DFT results

1. PdAsS (space group P213): DFT (PBEsol) Poisson's ratio (Hill) 0.340, polycrystalline longitudinal elastic wave velocity v<sub>l</sub> 5.139 km s⁻¹, polycrystalline shear wave velocity 2.530 km s⁻¹, θ<sub>D</sub>^el 326.8 K
2. zinc telluride (ZnTe) (space group F-43m): DFT (PBEsol) Poisson's ratio (Hill) 0.294, polycrystalline longitudinal elastic wave velocity v<sub>l</sub> 3.803 km s⁻¹, polycrystalline shear wave velocity 2.054 km s⁻¹, θ<sub>D</sub>^el 224.9 K; vs lab value: Poisson's ratio = 0.31, longitudinal speed of sound = 3.8 km/s (298 K), Debye temperature = 215 K (zinc blende, effective value from Lamb-Mössbauer factor, 67Zn Mössbauer recoil-free fraction)
3. Na2Te (space group Fm-3m): PET-OMAD-S (machine-learned potential) Poisson's ratio (Hill) 0.286, polycrystalline longitudinal elastic wave velocity v<sub>l</sub> 3.243 km s⁻¹, polycrystalline shear wave velocity 1.774 km s⁻¹, θ<sub>D</sub>^el 185.9 K
4. rock-salt TiN (space group Fm-3m): PET-OMAD-S (machine-learned potential) Poisson's ratio (Hill) 0.254, polycrystalline longitudinal elastic wave velocity v<sub>l</sub> 9.546 km s⁻¹, polycrystalline shear wave velocity 5.481 km s⁻¹, θ<sub>D</sub>^el 862.5 K; vs lab value: Poisson's ratio = 0.23 (298 K), longitudinal speed of sound = 9.4 km/s (Brillouin scattering), transverse speed of sound = 5.72 km/s (Brillouin scattering), Debye temperature = 636 K (B1, calorimetric, computed per mole of metal atoms only, low-temperature specific heat)